Crystal	Space group	Method	Result
ordered Na0.5Li0.5MgF3	Immm	r2SCAN meta-GGA	mean atomic volume 10.6 Å³/atom
NiMnFeCl6	Pnn2	r2SCAN meta-GGA	formation energy per atom -1.23 eV/atom
TmNi2Sn	P63/mmc	r2SCAN meta-GGA	formation energy per atom -0.51 eV/atom
Ni3O6Te	R3	r2SCAN+rVV10	net magnetization 0.20 Bohr magnetons per atom